Computed values

Q: What does HSE give for sulfur incorporated on the oxygen sublattice (S$_{O}$) (site 7 of 8) in HfTiGe$_2$O$_8$ in Pm (1 out of 32) (remark: doubtful: the cells may differ in a second way, such as a distortion that only some of them made, so their differences needn't come from the stated change)?
A: The calculated widest gap in the density of states around E$_F$ is 3.319 eV and the calculated energy of the lowest unoccupied state relative to the highest occupied state is 3.319 eV.

Task: estimate the DD-RSH-CAM result for a neutral vacancy on the chlorine sublattice (V$_{Cl}$) in AcOCl in P4/nmm (24-atom host supercell).
Answer: calculated widest gap in the density of states around E$_F$ 4.282 eV, calculated energy of the lowest unoccupied state relative to the highest occupied state 1.684 eV, net μ$_{spin}$ per cell 1 μB and largest atomic spin magnetic moment 0.024 μB

Task: estimate the evGW0@PBEsol result for a neutral silicon-on-germanium antisite defect (Si$_{Ge}$) (site 3 of 3) in Ge$_3$Si$_{11}$ in Cm (28-atom host supercell).
Answer: calculated widest gap in the density of states around E$_F$ 0.896 eV and calculated energy of the lowest unoccupied state relative to the highest occupied state 0.896 eV

Task: estimate the vdW-DF-cx result for ScCu$_4$In$_3$O$_8$ in P2/m.
Answer: calculated widest gap in the density of states around E$_F$ 0.681 eV and calculated energy of the lowest unoccupied state relative to the highest occupied state 0.681 eV